{"compound": "TiAl₃", "space_group": "I4/mmm", "system": "Clᵢ, D0₂₂ phase", "method": "RPBE", "remark": "not checked against measurements; a host atom left its site as it relaxed", "formation energy above that of the most favorable Cl site, at the Al-rich extreme where the formation energy of a native defect falls to zero [eV]": 2.58, "formation energy above that of the most favorable Cl site, at the Ti-rich extreme where the formation energy of a native defect falls to zero [eV]": 2.63, "relative formation energy of Cl (most stable site = 0) at chemical potentials midway between the two limits [eV]": 2.33}
{"compound": "RuSi", "space_group": "Pm3̄m", "system": "brittle cleavage parallel to the (111) crystallographic plane, split across an interplanar gap of 0.84 Å, exposing ruthenium on one face and silicon on the opposite face", "method": "DFT (r2SCAN)", "energy per unit area to pull the two half-crystals rigidly apart by 1.4 Å [J m-2]": 3.354, "energy per unit area to pull the two half-crystals rigidly apart by 1.9 Å [J m-2]": 4.033, "energy per unit area to pull the two half-crystals rigidly apart by 2.6 Å [J m-2]": 4.441, "energy per unit area to pull the two half-crystals rigidly apart by 3.6 Å [J m-2]": 4.648, "unrelaxed cleavage energy at full separation [J m-2]": 4.750}
{"compound": "Pca2_1 Hf₀.₅Zr₀.₅O₂ (001) slab in vacuum (6 cation layers)", "system": "polar axis c, Hf and Zr in alternate planes, 1×2 cell, with 2 × (OH⁻ added on the positive face and H⁺ added on the negative face), doped with 1 Ge for Hf per 53 Å² cell, dopants in the middle layers", "method": "r2SCAN+rVV10", "remark": "not checked against measurements", "energy of solution of germanium from rutile GeO₂, forming monoclinic HfO₂ [eV per Ge]": 0.800}
{"compound": "hydrogen-covered silicon (001)-2×1 surface with a single subsurface germanium atom immediately under the reacting site", "system": "reaction GeH4(g) + H* → GeH3* + H2(g) (exchange with a surface group; the molecule's Ge atom gives one of its own H atoms to the leaving group, and takes the surface's) at a surface Si atom, 2.36 nm² surface cell", "method": "transition-state theory on r2SCAN+rVV10", "remark": "not checked against measurements; a lower path may exist", "log₁₀ of the rate of crossing the barrier from the gas, per free site, in s⁻¹, at p = 1 Torr and T = 400 °C": -9.4, "log₁₀ of the rate of crossing the barrier from the gas, per free site, in s⁻¹, at p = 1 Torr and T = 600 °C": -6.1, "log₁₀ of the rate of crossing the barrier from the gas, per free site, in s⁻¹, at p = 1 Torr and T = 800 °C": -3.9, "log₁₀ of the rate of crossing the barrier from the gas, per free site, in s⁻¹, at p = 1 Torr and T = 1000 °C": -2.4}
{"compound": "dissociative ionization of gaseous CF₂ClCF₂Cl into CF₂ClCFCl + F⁺ + 2 e⁻ by electron impact", "system": "parent molecule: 1,2-dichlorotetrafluoroethane", "method": "r2SCAN-D4//ωB97X-D3(BJ)", "thermodynamic threshold energy at 0 K [eV]": 22.29}
{"compound": "the reaction Al(CH3)2* + MoO2I2* → Al(CH3)2I* + MoO2I* on Mo(321)", "method": "harmonic transition-state theory on optB88-vdW//rev-vdW-DF2", "remark": "the same calculation in rev-vdW-DF2 missed its lab check on barriers; the barrier may be too low, as DFT didn't follow the whole path; only an estimate, as no saddle converged", "200 °C forward rate constant per site at unit coverages, log10(k/s⁻¹)": 7.2, "300 °C forward rate constant per site at unit coverages, log10(k/s⁻¹)": 8.1, "400 °C forward rate constant per site at unit coverages, log10(k/s⁻¹)": 8.7}
{"compound": "Hf₀.₅Zr₀.₅O₂:Y (Pca2₁, 12.5% cation-site substitution, 3.12% of O sites vacant for charge balance)", "system": "film orientation (001), biaxial strain 0%, alloy model: one Hf₁₄Zr₁₄Y₄O₆₂ SQS, domain state: single, tensor axes: 1 = long axis, 3 = P direction from the fluorite reference", "method": "DFT-LDA", "remark": "not checked against measurements", "d33,f along the film normal [pm/V]": -2.11}
{"compound": "gaseous Zn(NHMe)", "system": "name: (methylamido)zinc", "method": "ωB97M-V//ωB97X-D3(BJ)", "anion energy change on optimisation from the neutral molecule's geometry [eV]": -0.10}